[HSE06] zincblende GaAs in F-43m, cubic, complex of oxygen incorporated on the arsenic sublattice and silicon incorporated on the gallium sublattice, charge +1, spin 1/2, about C1 symmetry, nucleus: Si with 1 O at 1.62 Å and 3 As at 2.38 to 2.48 Å, part of the defect, 3.96 Å from the atom with the most spin (remark: this charge is never the stable one; rough, as it's sensitive to the k-mesh; the isotropic part lacks core polarization): isotropic HFCC of ²⁹Si = -0.05 MHz, axial spin-dipolar term b of the ²⁹Si A-tensor (A∥ = a_iso + 2b) = -1.64 MHz
[r²SCAN] an extra Cl atom in amorphous TiSi, mean over cells, without zero-point energy (remark: not checked against measurements; one hop may have a higher saddle; a saddle's energy may be too low, if the glass itself settled; an unconverged hop may be higher; for H in metallic glasses such barriers are mostly above the measured ones; a learned potential made the glass): overall activation barrier per atom for permeation from Cl2 in the gas phase = 2.29 eV
[RPBE on rescaled rev-vdW-DF2 geometries] atomic B on the N-terminated ε-TaN(10-11) surface, most favorable site, 1.2 B atoms nm⁻² (remark: the same calculation in rev-vdW-DF2 missed its lab check on pure metals): B adsorbate formation energy relative to BH3(g) less 3/2 H2(g) (negative means exothermic) = -0.11 eV
[r2SCAN+rVV10] amorphous LaAlO3, one H2 molecule, at one cell's lowest site, centred 2.38 Å from the nearest atom of the undisturbed glass, closest contact H to O 2.18 Å, at rest (remark: a learned potential made the glass; a lower site may be missing): largest harmonic wavenumber of the guest species with the host immobilized = 4060 cm-1, harmonic vibrational frequency of the guest's 2nd highest mode with the glass atoms frozen = 980 cm-1, 3rd highest harmonic eigenfrequency of the guest with the glass immobilised = 770 cm-1, 4th highest harmonic frequency from the guest-only partial Hessian = 630 cm-1, 5th highest harmonic frequency from the guest-only partial Hessian = 380 cm-1, 6th highest harmonic frequency from the guest-only partial Hessian = 270 cm-1
[r2SCAN+rVV10] a 3-atom Rh cluster on bare Ge(100), with buckled dimers (p(2×2)), lowest form found, including any reaction with the surface (remark: an atom lies within the surface; the lowest form lies wholly beneath the top layer; it reacts with the surface, and a lower structure may well be missing): Hirshfeld net spin population N↑ − N↓ of the cluster = 0.1 μ_B, adhesion energy of the cluster to the support, without cluster relaxation energy (positive = attractive) = 14.61 eV
[HSE06 on r2SCAN geometries] amorphous In-Zn-O with In:Zn = 2:1, O atom (bonded to 2 In and 2 Zn; 3.06 Å from the defect) at an O vacancy holding one H (charge +1; as H on metal; the missing O was bonded to 3 In; nearest metals In at 2.0 Å, In at 2.3 Å, In at 3.4 Å, In at 3.6 Å and In at 3.8 Å) (remark: such values missed their lab check; a learned potential made the glass): electric quadrupole coupling constant C_Q of the O-17 nucleus = 3.88 MHz
[optB88-vdW//rev-vdW-DF2] AlI2 on Al-terminated NiAl(100) (remark: the same calculation in rev-vdW-DF2 missed its lab check; an adsorbate has partly split; some starts fell apart, so it may be short-lived): E_form (ref. Al(s), HI(g), H2(g)) = -4.15 eV
[r2SCAN+rVV10] Si0.5Ge0.5(100), with OH on each dimer's Si and H on its Ge, on alternate sides of the row, band of the antisymmetric Si-O stretch of O bonded to two Si (one mode per cell) at the reacting site after the step O-H* + SiMe3(NMe2) → O-SiMe3* + HNMe2, 1.2 nm² cell (remark: one random arrangement of the alloy; the product may have lower forms): avg. bond length (stretching bonds) = 1.641 Å, interatomic force constant along the bond axis, from the Cartesian Hessian = 23.8 eV/Å²
[r²SCAN] surface of amorphous HfO2, initially bare, where 5.0 O per nm² are each replaced by 2 Cl, recoil ejection of HfCl3 from the surface, kick along the outward surface normal applied to HfCl3 as a unit, 1 Hf-O and 2 Hf-Cl surface bonds, Hf 1.94 Å beneath the topmost atom, 1.19 nm² supercell, T = 0 K (remark: not checked against measurements; a learned potential made the glass): energy cost of removing a neutral HfCl3 group with both fragment and surface held rigid = 6.78 eV
[HISS] monoclinic ZrO2 in P2_1/c, monoclinic, strontium incorporated on the zirconium sublattice, total spin moment of 2 μB in the +2 charge state and 1 μB in the +1 charge state, with a metastable structure in the +1 charge state (remark: the same atoms are lower as another defect; such values missed their lab check): effective vibrational energy ħΩ of the charge +2 state along the +2/+1 configuration coordinate = 34 meV, lattice relaxation energy in charge state +1, starting from the relaxed structure of charge state +2 = 1.50 eV, Huang-Rhys parameter for charge state +1, from the relaxed geometry of charge state +2 = 37, effective vibrational energy ħΩ of the charge +1 state along the +2/+1 configuration coordinate = 37 meV, emission FWHM at 0 K for electron capture in charge state +2 = 0.60 eV
[r2SCAN+rVV10] Nb-doped KTaO3 perovskite (6 Nb replacing Ta per 8 f.u.), quasi-random site occupation (one cell), zero-stress geometry (remark: not checked against measurements): E_form from 0.25 perovskite-type KTaO3 and 0.75 perovskite-type KNbO3 = 6.0 meV per formula unit
[r²SCAN] amorphous oxide with a metal composition of In:Ga:Zn = 2:3:1, 36 Ga atoms, pristine, quenched model 5 (remark: not checked against measurements; a learned potential made the glass): mean initial-state 1s binding energy of the 23 Ga atoms bound to 4 O minus that of all Ga atoms = -0.02 eV, mean initial-state 1s binding energy of the 13 Ga atoms bound to 5 O minus that of all Ga atoms = 0.03 eV
[HSE06 on r2SCAN geometries] amorphous oxide with a metal composition of In:Ga:Zn = 3:2:1, O atom (bonded to 2 Ga and 1 Zn; 2.95 Å from the defect) at interstitial H (charge +1; as a hydroxyl; nearest metals Ga at 2.5 Å, In at 2.6 Å, In at 2.7 Å, In at 2.8 Å and In at 2.8 Å) (remark: such values missed their lab check; a learned potential made the glass): electric quadrupole coupling constant C_Q of the O-17 nucleus = 5.29 MHz
[LC-ωPBE-D3(BJ)/SMD//B3LYP-D4] oxidative attack by H2SO5 on the Si–H bond of SiF3-H in water, 1 mol dm⁻³ preassociated etchant, 3 further water molecules treated explicitly, oxidation in more than one elementary step (remark: this method missed its lab check; the change with temperature is unreliable): log₁₀(k_TST/s⁻¹) per bond (80 °C, [preassociated etchant] = 1 M) = -6.0, log₁₀(k_TST/s⁻¹) per bond (130 °C, [preassociated etchant] = 1 M) = -4.7
[LDA on r2SCAN+rVV10 geometries] a shorted capacitor of polar (Pca21) Hf0.5Zr0.5O2 (111) between Ru(0001) electrodes, 6 cation planes thick, ordered alloy, hcp Ru strained to fit the film, abrupt single-domain model, polarization counted from cubic fluorite, with Ge in place of all the outermost cations at its top interface, polarized away from the top interface (remark: the same calculation in HSE06 missed its lab check): n-type SBH (polarization away from the interface) = 2.11 eV, n-type SBH (polarization into the interface) = 1.70 eV, hole barrier Φ_h at the interface with negative bound polarization charge = 1.77 eV, hole SBH at the interface on the head side of the polarization vector = 2.17 eV
[r2SCAN with semicore states] amorphous oxide with a metal composition of In:Ga:Zn = 2:1:2, O atom (bonded to 3 In and 1 Ga at 1.87 to 2.35 Å), pristine, quenched model 6 (remark: such values missed their lab check; a learned potential made the glass): electric quadrupole coupling constant C_Q of the O-17 nucleus = -4.47 MHz
[HSE06] N_O defect near the interface of SiO2 with the polar faces of GaN, 2.0 Å from interface 2 into the amorphous SiO2, N-polar (000-1) GaN/SiO2 interface, site with 1 Ga + 1 Si neighbours (remark: one site in one model): net spin moment of the cell at charge 0 = 1 μ_B, d(N–Si), shortest bond of the N atom, q = 0 = 1.667 Å, q_IAO(N), charge state 0 = -0.70 e, largest atomic Hirshfeld spin population, on N, charge state 0 = 0.76 μ_B
[harmonic transition-state theory on rev-vdW-DF2] surface step H2* → 2 H* over Si-terminated CoSi2(111) carrying 9.9 Cl per nm², supercell area of 1.12 nm² (remark: this method missed its lab check on clean surfaces' barriers; the surface itself rearranges; the layer rearranges into a lower form than its reference; the layer has a lower arrangement that the search missed; the barrier may be too high, as the path starts above the reactants' lowest state; counts from the reactant's rearranged layer; the top may be too high, as its layer is in a higher form than the reactant's; may include a further rebuilding of the surface; DFT didn't follow the whole path): log10 of the rate constant of the forward reaction in s⁻¹ at 200 °C = -5.4, log10 of the rate constant of the forward reaction in s⁻¹ at 300 °C = -2.6, log10 of the rate constant of the forward reaction in s⁻¹ at 400 °C = -0.6
[ωB97X-D3(BJ)] reactant complex of the gas-phase reaction Hf(CH3O)3Cp + SiH(OSiH3)3 → HfH(CH3O)2Cp + Si(OCH3)(OSiH3)3, singlet; second reactant: a molecular model of a hydride; surface modeled: silica: separation of the silicon and oxygen atoms between which the reaction forms a bond = 1.83 Å, Mayer bond order of the Si–O bond formed in the reaction = 0.67
[HSE06] β-Si3N4, complex of phosphorus incorporated on the silicon sublattice and titanium incorporated on the silicon sublattice, most stable configuration of each charge state (remark: not checked against measurements): (1+/0) CTL above the VBM = 2.84 eV, pressure coefficient of the (+1/0) transition level relative to the valence band maximum = 15 meV/GPa, pressure coefficient of the (+1/0) transition level relative to the conduction band, as depth below the CBM = -1 meV/GPa
[HSE06-D3(BJ)//r2SCAN+rVV10] pristine amorphous Al2O3, etch step CH3Cl(g) → CH3 (on 1 O) + Cl (on 1 Al), with the surface's O-Al and O-Al formed, and O-Al parted (CH3Cl breaking its C-Cl bond), cell area 1.11 nm² (remark: one patch of a glass that a learned potential made): calculated E_gap (thin slab, incl. surface states, before reaction) = 5.36 eV, slab valence band maximum (VBM) including surface states, relative to vacuum, before reaction = -8.05 eV, E_LUMO (slab, before reaction, vs. vacuum) = -2.69 eV, calculated electronic band gap of the thin slab in the transition structure, with surface states included = 4.41 eV, calculated band gap of the thin slab with adsorbed products, including surface states = 4.71 eV
[r²SCAN] layered hexagonal (held flat) AlN with Sr on 8.33% of the cation sites and Hf on 8.33% of the cation sites, stress-free, one quasi-random Al40Sr4Hf4N48 cell (remark: not checked against measurements): unit-cell edge length a = 3.409 Å, lattice parameter c = 4.352 Å
[a mean-field microkinetic model on optB88-vdW//rev-vdW-DF2 (worse than guessing on published processes)] thermal ALD of CuAl2 on Al-terminated θ-CuAl2(001) from Cu(dmap)2, then Al(CH3)3, then H2, doses: 10 Pa for 2 s then 100 Pa for 10 s then 100 Pa for 10 s, with 5 s purges, dmap: 1-dimethylamino-2-propoxide (remark: this model missed its lab check; the precursor already loosens a ligand as it lands; the model has no sink for the precursor's carbon, so any that stays limits growth; saturation is unsure, as dense layers rebuild the surface; the cycles deposit an excess of the co-reactant's metal, with solid Al2O3 favoured; the co-reactant alone keeps depositing its own metal): net per-cycle Cu growth at 400 °C = 0.023 atoms/nm²
[r²SCAN] ordered Hf0.5Zr0.5O2 in Pc, monoclinic, complex of nitrogen incorporated on the oxygen sublattice and scandium incorporated on the hafnium sublattice, chemically ordered alloy, most stable configuration at every charge state (remark: the supercell may bias an open shell's anisotropy; not checked against measurements): lowest eigenvalue of the elastic dipole tensor in charge state +1, with the Fermi level at the VBM (positive for lattice expansion) = 0.5 eV, elastic dipole P_mid (intermediate eigenvalue, positive for outward expansion of the crystal), charge +1, E_F = VBM = 6.6 eV, highest principal component of the elastic dipole tensor, P_max (charge state +1, Fermi level at the valence band maximum, positive for expansion of the host) = 12.3 eV